r²SCAN gives a neutral Pt vacancy (next to 10 Pt and 2 Sb) in Pt7Sb [Fm-3m] (32-atom cell, Pt-rich) an E$_{f}$ of 0.31 eV.
PET-OMat-S (machine-learned potential) predicts that a neutral Pt vacancy (8-fold site) in La2Pt6Pd2P [Cm] (33-atom cell, from the pure elements) has an E$_{f}$ of 1.76 eV.
GGA-PBEsol gives a neutral C self-interstitial in LaCoBC [P4/nmm, No. 129] (32-site supercell, all Δμ = 0 relative to the elemental phases) an E$_{f}$ of -0.28 eV.
r²SCAN+SOC predicts that a neutral I-on-Br antisite in a sheet of AcFBrI (36-atom cell, from the pure elements) (remark: doubtful: it includes the strain energy of another functional's geometry) has an E$_{f}$ of 0.62 eV.
r²SCAN predicts that a neutral Y self-interstitial in Y$_{2}$Cu$_{2}$Ga intermetallic [C2/m, No. 12] (35-site supercell, all Δμ = 0 relative to the elemental phases) has an E$_{f}$ of 3.01 eV.
r²SCAN+SOC predicts that a neutral Ir vacancy (site 3 of 3) in MgMo$_{4}$Ir$_{5}$ intermetallic [P4/mmm, No. 123] (40-site supercell, all Δμ = 0 relative to the elemental phases) (remark: doubtful: it includes the strain energy of another functional's geometry) has an E$_{f}$ of 3.38 eV.
OFR2 predicts that a neutral Si-on-Rh antisite (next to 6 Rh, 2 Si and 4 Ti) in Ti$_{2}$Rh$_{5}$Si (titanium rhodium silicide) [Pbam, No. 55] (32-site supercell, all Δμ = 0 relative to the elemental phases) (remark: doubtful: it includes the strain energy of another functional's geometry) has an E$_{f}$ of 0.92 eV.
r²SCAN+SOC gives a neutral Nb vacancy (7-fold site) in Nb$_{5}$Si$_{4}$ (niobium silicide) [P6$_{3}$/mcm, No. 193] (Nb-rich environment, 36 atoms per supercell) (remark: doubtful: it includes the strain energy of another functional's geometry) an E$_{f}$ of 1.91 eV.